HSE06@PBE run on yttrium monoaluminate (R-3), +1.5% (0001) biaxial strain finished: calculated band gap = 6.44 eV
AM05+U run on K2SrH2Br2 (P4/mmm), in the K2CaH2Br2 lattice finished: calculated band gap = 2.71 eV